Computed values

With a collision-limit estimate on CCSD(T)//PBE0-D3(BJ), we obtain for the gas-phase reaction WCl5(SH) → WCl5 + SH (remark: not checked against measurements; spin-orbit coupling is treated only roughly) a common logarithm of an upper bound on the high-pressure-limit rate constant in s⁻¹ at 200 °C of 2.8, a common logarithm of an upper bound on the high-pressure-limit rate constant in s⁻¹ at 300 °C of 5.4 and a common logarithm of an upper bound on the high-pressure-limit rate constant in s⁻¹ at 400 °C of 7.2. Calculations on an O atom (bonded to 2 In, 1 Ga and 1 Zn; 3.25 Å from the defect) at an O vacancy holding one H (charge +1; as H on metal; the missing O was bonded to 1 Ga and 3 Zn; nearest metals Zn at 1.8 Å, Zn at 1.9 Å, Zn at 2.6 Å, Ga at 3.0 Å and In at 3.4 Å) in amorphous InGaZnO4 with r²SCAN (remark: such values missed their lab check; a learned potential made the glass) yield a ¹⁷O quadrupolar coupling constant C_Q of 2.26 MHz and an asymmetry parameter η of the electric field gradient tensor of 0.67. With r²SCAN, we obtain for Al₁₃Ba₇ in P3̄m1, No. 164 (r2SCAN structure) a G/A (ballistic) across (0001) of 0.109 ×10¹⁵ S/m², a G/A (ballistic) across (101̄0) of 0.269 ×10¹⁵ S/m², a G/A (ballistic) across (112̄0) of 0.265 ×10¹⁵ S/m² and a G/A (ballistic) across (101̄1) of 0.263 ×10¹⁵ S/m². With r2SCAN on r2SCAN+rVV10 geometries, we obtain for a surface Si atom (bonded to 3 Si; level with the surface's top heavy atom; one of 4 alike) of bare Si(100), with buckled dimers (p(2×2)) a ground-state partial charge on Si from Bader analysis of 0.29 e and a net Bader charge of the core-ionized silicon atom, core-hole charge included of -0.95 e. Calculations on the reaction MoOF4 → MoOF3* + F* at a full inhibitor layer of butanethiol (bound by BuSH → C4H9S* + ½ H2; 5.6 per nm²) on bare TiN(100) (1.78 nm² cell, gas at 10 Pa) with transition-state theory on optB88-vdW//r2SCAN+rVV10 (remark: not checked against measurements; from a constrained structure, not a true saddle; other bonds change too; the inhibitors move aside, over an unknown barrier; the reference layer relaxed to a lower form; the top may be a constrained point on the way into the layer; with estimated vibrations) yield a log10 k_r (reverse reaction, k_r in s⁻¹) at 400 °C of -0.9 and a log10 of the reaction probability at 400 °C of -9.8. With r2SCAN + transition-state theory with r2SCAN vibrations, we obtain for the Al vacancy on Lu-terminated C15 Al2Lu(100) (ideal cut, lowest-energy termination) (remark: this method missed its lab check on pure metals' adatoms; its lowest form is Lu vacancy plus Lu on Al's site; uses lower magnetic states in which it wasn't relaxed; this ideal face wouldn't be stable in equilibrium) a log10 D_slow (defect diffusivity in cm²/s along the slower of two orthogonal surface axes, 300 °C) of -19.4, a log10 δD (surface mass transport, cm³/s, 100 °C, slower of two perpendicular surface axes, stoichiometric crystal) of -41.9, a log10 δD (surface mass transport, cm³/s, 300 °C, slower of two perpendicular surface axes, stoichiometric crystal) of -30.3 and a log10 δD (surface mass transport, cm³/s, 400 °C, slower of two perpendicular surface axes, stoichiometric crystal) of -27.1. With scalar-relativistic r2SCAN, we obtain for the aluminum–tellurium neutral-atom pair in isolation (lowest electronic state found, relative to the separate atoms) (remark: not checked against measurements) an interatomic potential at 0.2 Å of 11788.9 eV, an interatomic potential at 0.25 Å of 7275.5 eV, an interatomic potential at 0.3 Å of 4849.6 eV, an interatomic potential at 0.35 Å of 3373.5 eV, an interatomic potential at 0.4 Å of 2382.5 eV and an interatomic potential at 0.45 Å of 1723.1 eV. Calculations on W on Al's site in wurtzite AlN in P63mc with r²SCAN (remark: the spin is unsure) yield an unpaired-electron count n_unp at a net charge of +3 of 0.0, an unpaired-electron count n_unp at a net charge of +2 of 1, an unpaired-electron count n_unp at a net charge of +1 of 2, an unpaired-electron count n_unp at a net charge of -1 of 0.0, an unpaired-electron count n_unp at a net charge of -2 of 5 and a W local moment for q = +2 (PAW sphere) of 0.77 μB. With rev-vdW-DF2, we obtain for an ordered monolayer of the phosphonic acid C6H7O3P (R-PO(OH)2 → RPO3* + H2, R = phenyl) on bare Mo(110) (remark: not checked against measurements; a small difference, which magnifies errors) a reaction energy ΔE_r per molecule inserted into the monolayer (from 3.58 to 4.09 molecules/nm², negative if downhill) of -3.3 eV and a reaction energy ΔE_r per molecule inserted into the monolayer (from 4.09 to 4.77 molecules/nm², negative if downhill) of -1.2 eV. With PBE0-D3(BJ)//ωB97X-D3(BJ), we obtain for the gas-phase dissociative ionization e⁻ + GeHMe2Cl → GeHMeCl⁺ + CH3 + 2 e⁻ (remark: not checked against measurements) a thermochemical onset at 0 K of 10.73 eV. Calculations on gaseous ZnEt(OMe) (name: ethyl(methoxo)zinc) with ωB97M-V without VV10//ωB97X-D3(BJ) (remark: not checked against measurements) yield a static electronic polarizability (α_xx + α_yy + α_zz)/3 of 10.2 Å3. Calculations on substitutional Sn on one Si site 5.1 Å below the Si-terminated PtSi(011) surface (axes b < a < c) with BEEF-vdW on rescaled rev-vdW-DF2 geometries (remark: the same calculation in rev-vdW-DF2 missed its lab check on pure metals) yield an energy change on replacing one silicon atom with tin (source: solid α-tin, sink: solid silicon) of 0.93 eV. With transition-state theory on rev-vdW-DF2//r2SCAN+rVV10, we obtain for the reaction O-H* + Ru(tmm)(CO)3 → O-Ru(CO)3(tmm·H)* (Ru(tmm)(CO)3 = tricarbonyl(trimethylenemethane)ruthenium) at a full inhibitor layer of butyltrihydroxysilane (bound by Si(nBu)(OH)3 → SiC4H11O3* + H*; 2.8 per nm²) on methylated amorphous SiO₂ with 2.8 Si-CH₃/nm² and 1.4 OH/nm² (model of SiOCH) (1.45 nm² cell, gas at 10 Pa) (remark: not checked against measurements; from a constrained structure, not a true saddle; one patch of a glass that a learned potential made; the product can fall back, so it assumes a further step that takes 1 s; the slab may have a lower form; the true top may be higher; with estimated vibrations) a log10 of net reaction events per site per second at 150 °C, disregarding competing reactions of -28.2, a log10 of net reaction events per site per second at 250 °C, disregarding competing reactions of -25.5 and a log10 of net reaction events per site per second at 350 °C, disregarding competing reactions of -23.6. With r²SCAN, we obtain for boron trapped by the aluminum vacancy in Al₃Ti in I4/mmm, No. 139 (the lowest of the inequivalent Al sites) (remark: not checked against measurements) a common logarithm of the vacancy content per matrix atom that puts half of the B in B–vacancy complexes at 100 °C of -25.2, a common logarithm of the vacancy content per matrix atom that puts half of the B in B–vacancy complexes at 400 °C of -14.5 and a common logarithm of the vacancy content per matrix atom that puts half of the B in B–vacancy complexes at 800 °C of -9.5. With r2SCAN+rVV10, we obtain for germanium dangling bond with two Ge neighbors and one O neighbor, near the interface between Ge(001) and SiO₂ (0.6 Å into the Ge from interface 1, total charge 0, reaction: Ge• + H2O → Ge-OH + H) (remark: one path at one site in one model; the bonds that change differ from those named; the released atom ends up bonded, not free; not checked against measurements) an apparent activation energy relative to the separated neutral dangling bond and gas-phase H₂O of 0.58 eV and an E_FS relative to neutral DB + H₂O(g) of 0.32 eV. With optB88-vdW//rev-vdW-DF2, we obtain for CH₂C(C)C(C)CH₂O* dissociation to CH₂C(C)C(C)CHO* + H* at the (0001) surface of ruthenium (remark: not checked against measurements) a ΔE_r (each adsorbed species calculated separately) of -0.18 eV. Calculations on N_O in rutile SnO₂ in P4₂/mnm, No. 136 (charge +2, spin 1/2, about C1 symmetry, nucleus: Sn with 6 O at 2.01 to 2.20 Å, 2.93 Å from the atom with the most spin) with PBEsol on HSE06 geometries (remark: this charge is never the stable one; the isotropic part lacks core polarization) yield an isotropic ¹¹⁹Sn hyperfine coupling constant A_iso of -275 MHz and an anisotropic ¹¹⁹Sn hyperfine coupling constant b (A∥ = a + 2b) of -19.9 MHz. With HSE06, we obtain for the B_Si–Hᵢ pair in beta-Si₃N₄ in P6₃/m, No. 176 (net spin 0 μB at charge 0 and 1 μB at charge -1, in a metastable form at charge 0) (remark: one charge is never the lowest (negative U)) a configuration coordinate displacement ΔQ for the 0/-1 transition of 1.87 amu^½ Å and a peak atomic displacement for the 0/-1 charge-state pair of 1.14 Å. With r²SCAN, we obtain for P_Ga in β-Ga₂O₃ in C2/m, No. 12 (charge +2, on the Ga site with 4 O at 1.84 to 1.87 Å) a q_Bader(O) averaged over 2 atoms 3.4 Å from the defect center of -1.29 e and a Q_Ga (Bader, single atom at r = 3.6 Å from the defect centre) of 1.99 e. With scalar-relativistic MP2, we obtain for the aluminum–gold neutral-atom pair in isolation (lowest electronic state found, relative to the separate atoms) (remark: not checked against measurements) an interatomic potential at 0.6 Å of 836.1 eV, an interatomic potential at 0.7 Å of 496.8 eV, an interatomic potential at 0.8 Å of 308.8 eV, an interatomic potential at 0.9 Å of 196.2 eV, an interatomic potential at 1 Å of 124.5 eV and an interatomic potential at 1.1 Å of 78.44 eV. Calculations on an O atom (bonded to 3 In and 1 Ga at 1.94 to 2.43 Å) in amorphous In-Ga-Zn-O (In:Ga:Zn = 2:2:1) (defect-free, quenched sample 1) with LAK on r2SCAN geometries (remark: such values missed their lab check; a learned potential made the glass) yield a ¹⁷O quadrupolar coupling constant C_Q of 3.03 MHz. Calculations on a free-standing (110) film of 4 cation layers cut from tetragonal (P42/nmc) ZrO2 (indexed on a 3.6 × 3.6 × 5.2 Å cell, with 2 × (O replaced by 2 F) on each face per 26 Å² cell) with r2SCAN+rVV10 (remark: not checked against measurements; the film left that phase as it relaxed, and what it became depends on the search) yield a cation interlayer relaxation Δd_1,2 vs. bulk (counted from the surface inward, top and bottom averaged) of 11.5 % and a cation interlayer relaxation Δd_2,3 vs. bulk (counted from the surface inward, top and bottom averaged) of -7.6 %. With r2SCAN-D4//ωB97X-D3(BJ), we obtain for the gas-phase dissociative electron attachment e⁻ + YMeCl2 → YCl2 + CH3⁻ (remark: not checked against measurements) a thermochemical onset at 0 K of 2.85 eV. Calculations on a Ga atom (bonded to 4 O; to 5 O without the defect; 3.56 Å from the defect) at interstitial H (charge +1; as a hydroxyl; nearest metals In at 2.7 Å, In at 2.7 Å, In at 2.7 Å, Ga at 3.0 Å and In at 3.3 Å) in amorphous In-Ga-O with In:Ga = 1:1 with HSE06 on r2SCAN geometries (remark: such values missed their lab check; a learned potential made the glass) yield a nuclear quadrupole coupling constant C_Q of ⁷¹Ga of 15.6 MHz. With r2SCAN ΔSCF on HSE06 geometries, we obtain for an O atom (bonded to 1 Si at 1.61 Å and 1 Al at 1.74 Å with an angle of 132°; 5.3 Å from the defect's centre; 0.5 Å into the amorphous Al2O3 from the interface) at an O vacancy (charge 0; 0.6 Å into the amorphous Al2O3 from the interface) in a stack of amorphous Al2O3 on amorphous SiO2 (remark: atoms' shifts narrowly missed their lab check; one small model of the interface) an O 1s core-level shift with respect to the mean binding energy in the interior of a-Al₂O₃ without the defect of -0.05 eV. Calculations on the short-circuited TiN(111)/wz-GaN(0001)/TiN(111) heterostructure with each electrode terminated by its Ti plane (8 cation planes thick, rock-salt TiN strained to fit the film, abrupt single-domain model) with r2SCAN+rVV10 (remark: not checked against measurements) yield a bulk value of the average out-of-plane cation–anion polar shift of 0.64 Å. With CCSD(T)//ωB97X-D3(BJ), we obtain for the gas-phase ion-pair formation e⁻ + C2F3I → CFI⁺ + CF2⁻ + e⁻ (parent molecule: trifluoroiodoethylene) (remark: not checked against measurements) a thermochemical onset at 0 K of 12.83 eV. With r2SCAN+rVV10, we obtain for silicon-doped ZrO₂ in the polar Pca2_1 phase, Si on 3.12% of cation sites (stress-free, one quasi-random Zr31SiO64 cell) a mass density ρ of 5.954 g cm⁻³ and an effective polar vibrational mode frequency of 299 cm-1. Calculations on the reaction Si-CH3 + H2O → Si-OH + CH4 of one molecule with one Si-CH3 bond in amorphous Si₃₆N₂₂C₂₈H₅₄ (SiCN:H, [H] = 39 at.%) (at one 1.87 Å bond picked as typical, with the attacked Si bonded to 1 H and 3 C, and the leaving C to 3 H and 1 Si at angles of 105°, 113° and 114° to the bond) with transition-state theory on r2SCAN+rVV10 (remark: not checked against measurements; the glass is a bond-switching model; may be several orders of magnitude too high; no tunnelling or back reaction) yield a log₁₀ of the elementary-step rate constant in s⁻¹ once the molecule has reached the bond, at 25 °C of -27.2 and a base-10 logarithm of the per-bond reaction rate in s⁻¹ under equilibrium with the gas phase (p = 1 bar, T = 25 °C) of -27.5. Calculations on interstitial Al in Pd2Al3 in P-3m1 with PBEsol + transition-state theory with r2SCAN vibrations (remark: the same calculation in r2SCAN missed its lab check on diffusion in compounds) yield a log10 of the basal-plane defect diffusion coefficient in cm²/s at 300 °C of -9.3. Calculations on the initial uptake of tricarbonyl(trimethylenemethane)ruthenium after the inhibitor (dimethylamino)trimethylsilane (100 Pa; a layer with a one-molecule gap in each cell wherever it stays) on TiN(111), with a full layer of F in the places of the next N versus amorphous SiO2 with 4.1 OH per nm² (precursor at 10 Pa) with transition-state theory on rev-vdW-DF2//r2SCAN+rVV10 (no better than guessing on published processes) (remark: this method missed its lab check on sticking probabilities; first steps on ideal surfaces, not a film's selectivity; one patch of a glass that a learned potential made; the reference surface relaxed to a lower form; the slab has a lower form; this approach missed its lab check on selectivity; uptake on F-covered TiN may be too high; uptake on SiO2 is rough) yield a log10 of the uptake rate on F-covered TiN over that on SiO2 (150 °C) of -2.7. Calculations on the aqueous speciation reaction [B(OH)₃] + H₂O = [B(OH)₄]^- + H^+ with ωB97M-V/C-PCM//B3LYP-D4 with no outer waters and a literature proton hydration energy (remark: the same calculation in ωB97M-V/SMD missed its lab check) yield a pKa value at 25 °C of 15.4.